First-principles data

Task: estimate the PBEsol result for ZnSn2CuO4 in P4mm (remark: doubtful: it includes the strain energy of another functional's geometry).
Answer: formation energy -1.04 eV/atom

Task: estimate the PBEsol result for trigonal MgCoO2 in P3m1 (remark: not the ground state).
Answer: formation energy -1.65 eV/atom

Task: estimate the PBE+D3 result for monoclinic Sb4S4BrI3 in Pm (remark: doubtful: it includes the strain energy of another functional's geometry).
Answer: formation energy -0.50 eV/atom

Q: What does PET-OMAD-S (machine-learned potential) give for SnSi2CGe2 in I-4m2?
A: The formation energy is 0.36 eV/atom.